Formula, System, Method, Remark, "Average Si 2p binding-energy shift in the initial-state approximation, referenced to the mean of the interior Si atoms [eV]", Lowest initial-state contribution to the Si 2p chemical shift from the mean peak position inside the silicon [eV], Maximum initial-state Si 2p CLS with respect to the Si-interior average [eV]
crystalline Si(110) with a nitrided SiO2 overlayer, model's 10 Si atoms bonded to three O and one N in the amorphous SiO2 in a stack, PBEsol on HSE06 geometries, atoms' shifts narrowly missed their lab check; one small model of the interface; the frozen core made Si's shifts 12% too large in test molecules; includes this model's interface dipole, 1.20, 1.04, 1.34